Simulation summary

1. Co3Ag in No. 44: WC D(E) averaged from about 0.2 eV below to about 0.2 eV above E_F 0.872 states/eV per atom, DOS spin polarization near E_F -61.76 %, largest local magnetic moment (spin contribution) 1.710 μ_B
2. MnCoAsCl in No. 156, under 4 GPa pressure: PBEsol D(E) averaged from about 0.2 eV below to about 0.2 eV above E_F 0.674 states/eV per atom, mean Fermi speed 2.339 10⁵ m/s, DOS spin polarization near E_F -20.63 %, largest local magnetic moment (spin contribution) 2.723 μ_B